optB88-vdW//r2SCAN+rVV10 run on bare (111) face of copper, reaction Hf(NMe2)4 → Hf(NMe2)3* + NMe2* (Hf(NMe2)4 = tetrakis(dimethylamido)hafnium) at a full inhibitor layer of hexafluoroacetylacetone (enol) (bound by Hhfac → C5HO2F6* + ½ H2; 2.7 per nm²), less one molecule per cell,, 1.48 nm² surface unit cell (remark: not checked against measurements; the inhibitors move aside, over an unknown barrier) finished: ΔE‡ relative to the separated reactants = 0.49 eV, transition-state energy relative to the adsorbed state = 1.80 eV, ΔE_rxn (separated reactants → adsorbed products) = 0.22 eV
optB88-vdW//r2SCAN+rVV10 run on bare Mo(110), reaction [C4H9S]* + Mo(CO)6 → [C4H9S]Mo(CO)5* + CO at a full inhibitor layer of butanethiol (bound by BuSH → C4H9S* + ½ H2; 5.9 per nm²), less one molecule per cell,, 1.54 nm² cell (remark: not checked against measurements; from a constrained structure, not a true saddle) finished: ΔE‡ relative to the separated reactants = 2.09 eV, transition-state energy relative to the adsorbed state = 2.58 eV
r2SCAN+rVV10 run on bare (0001) face of ruthenium, reaction Hf(NMe2)4 → Hf(NMe2)3* + NMe2* (Hf(NMe2)4 = tetrakis(dimethylamido)hafnium) at a full inhibitor layer of butanal (bound by butanal → C4H7O* + ½ H2; 3.8 per nm²), less one molecule per cell,, 1.57 nm² surface unit cell (remark: not checked against measurements; a higher saddle may lie on the way; the inhibitors move aside, over an unknown barrier) finished: ΔE‡ relative to the separated reactants = -0.86 eV, transition-state energy relative to the adsorbed state = 0.29 eV, change in transition-state energy on inhibition, inhibited minus uninhibited, most favourable site on each surface = 2.33 eV
HSE06-D3(BJ)//r2SCAN+rVV10 with a CCSD(T) cluster correction run on β-Si₃N₄(0001) surface with 6.0 NH₂ groups and 6.0 NH groups per nm², etch step (*N)2(*NH)Si(SH) + HF(g) + H2O(g) → (*N)2(*NH)SiF + H2O(g) + H2S(g) (HF replacing SH, with H2O as the proton's relay), 1.50 nm² supercell (remark: r2SCAN+rVV10 missed its lab check on barriers; a barrierless path may exist; a higher saddle may lie on the way) finished: saddle-point energy relative to the separated-reactant asymptote = 0.87 eV, reverse activation barrier with respect to the adsorbed final state = 2.34 eV
HSE06-D3(BJ)//r2SCAN+rVV10 run on a-SiO₂ slab with 4.1 surface OH per nm², reaction O-H* + HfCl4 → O-HfCl3* + HCl at a full inhibitor layer of dichlorodimethylsilane (bound by SiMe2Cl2 + H* → SiC2H6Cl* + HCl; 2.8 per nm²), 1.45 nm² surface unit cell (remark: not checked against measurements; one patch of a glass that a learned potential made; the slab has a lower form) finished: ΔE‡ relative to the separated reactants = 0.18 eV, transition-state energy relative to the adsorbed state = 0.81 eV, change in transition-state energy on inhibition, inhibited minus uninhibited, most favourable site on each surface = 0.92 eV, ΔE_rxn (separated reactants → adsorbed products) = -0.20 eV, overall energy change of reaction from isolated reactants to isolated products = 0.20 eV
rev-vdW-DF2 on r2SCAN+rVV10 geometries run on a-SiOCN containing 11 at.% H (Si₄₀O₄₀N₁₈C₁₀H₁₄ cell), reaction Si-C + H2 → Si-H + H-C of one molecule with one Si-C bond, averaged over 3 representative bonds (remark: barely checked against measurements; the glass is a bond-switching model; probably about 0.2 eV too low, to judge by coupled cluster on molecules) finished: barrier height ΔE‡ relative to the infinitely separated molecule and glass = 3.05 eV, ETS − E(lowest state of the molecule beside the bond) = 2.56 eV
rev-vdW-DF2//r2SCAN+rVV10 run on bare (110) face of tungsten, reaction Mo(cht)(CO)3 → C10H7MoO3* + H* (by C-H scission; Mo(cht)(CO)3 = tricarbonyl(cycloheptatriene)molybdenum) at a full inhibitor layer of aniline (bound by aniline → C6H6N* + ½ H2; 2.0 per nm²), 1.48 nm² surface unit cell (remark: not checked against measurements) finished: ΔE‡ relative to the separated reactants = -0.71 eV, transition-state energy relative to the adsorbed state = 0.17 eV, change in transition-state energy on inhibition, inhibited minus uninhibited, most favourable site on each surface = 4.54 eV, ΔE_rxn (separated reactants → adsorbed products) = -1.33 eV
HSE06-D3(BJ)//r2SCAN+rVV10 run on a-HfO₂ slab with 6.7 surface OH per nm², reaction [C5H7O2]* + Hf(OtBu)4 → OtBu* + [C5H7O2]Hf(OtBu)3* (Hf(OtBu)4 = tetrakis(tert-butoxo)hafnium) at a full inhibitor layer of acetylacetone (enol) (bound by Hacac + OH* → C5H7O2* + H2O; 3.3 per nm²), 1.19 nm² surface unit cell (remark: not checked against measurements; a higher saddle may lie on the way; an unconfirmed saddle; one patch of a glass that a learned potential made) finished: ΔE‡ relative to the separated reactants = 2.59 eV
r2SCAN+rVV10 run on a-Al₂O₃ slab with 7.2 surface OH per nm², reaction [C5H7O2]* + Mo(NMe2)4 → NMe2* + [C5H7O2]Mo(NMe2)3* (Mo(NMe2)4 = tetrakis(dimethylamido)molybdenum) at a full inhibitor layer of acetylacetone (enol) (bound by Hacac + OH* → C5H7O2* + H2O; 3.6 per nm²), less one molecule per cell,, 1.11 nm² surface unit cell (remark: not checked against measurements; a higher saddle may lie on the way; an unconfirmed saddle; one patch of a glass that a learned potential made; the slab has a lower form) finished: ΔE‡ relative to the separated reactants = 1.90 eV, transition-state energy relative to the adsorbed state = 2.66 eV